{"formula": "PtCuGa", "sg": "C2/m, #12", "xc": "r2SCAN", "imaginary dielectric function ε2 (interband only) at 0.5 eV": 69, "imaginary dielectric function ε2 (interband only) at 0.75 eV": 56, "imaginary dielectric function ε2 (interband only) at 1 eV": 34, "imaginary dielectric function ε2 (interband only) at 1.25 eV": 22, "imaginary dielectric function ε2 (interband only) at 1.5 eV": 19, "imaginary dielectric function ε2 (interband only) at 2 eV": 11}